Ir2 Sb2 Ti1 Zr1 in P-4m2, no. 115
functional: HSE06
ΔEf: -1.1 eV atom⁻¹

C3 Ti1 V2 in P-3m1, no. 164
functional: r²SCAN
ΔEf: -0.7 eV atom⁻¹

Bi1 La2 O4 Sb1 Se2 in Amm2, no. 38
functional: r²SCAN
ΔEf: -2.2 eV atom⁻¹

B2 In1 Ir5 Lu2 in Cmmm, no. 65
functional: r²SCAN
ΔEf: -0.6 eV atom⁻¹

Ca1 Cd1 Mg4 Pd1 in Cmcm, no. 63
functional: r²SCAN
ΔEf: -0.3 eV atom⁻¹

Al1 Ga3 N4 in P-43m, no. 215
functional: HSE06
ΔEf: -0.8 eV atom⁻¹

O2 V1 in Pbcn, no. 60
functional: r²SCAN
ΔEf: -2.6 eV atom⁻¹
experiment: O2 V1 (P21/c): formation enthalpy = -714.1 kJ/mol (298 K)

La4 O27 Ti2 W7 in P321, no. 150
functional: r²SCAN
ΔEf: -2.8 eV atom⁻¹

ZnGa₂O₄ spinel
functional: r²SCAN
ΔEf: -2.0 eV atom⁻¹

Ba1 P2 Se6 Zn1 in P2₁, no. 4
functional: PBEsol
ΔEf: -0.6 eV atom⁻¹

Sr8Zr2Ta19Fe14Co2Ir5Ge5Sb16S8 in Imm2
functional: r²SCAN
ΔEf: -0.8 eV atom⁻¹

Cr2 F1 O4 in C2/c, no. 15
functional: r²SCAN
ΔEf: -2.2 eV atom⁻¹

In2 Pb1 S5 Tl2 in Cm, no. 8
functional: r²SCAN
ΔEf: -0.7 eV atom⁻¹

trirutile LiFe₂F₆ in P4₂nm, no. 102
functional: r2SCAN+U
ΔEf: -2.7 eV atom⁻¹

Al3 Ga1 N4 in P6₃mc, no. 186
functional: HSE06
ΔEf: -1.3 eV atom⁻¹

C1 Cr2 Pr1 Si2 in P4/mmm, no. 123, spin-restricted
functional: r²SCAN
ΔEf: -0.3 eV atom⁻¹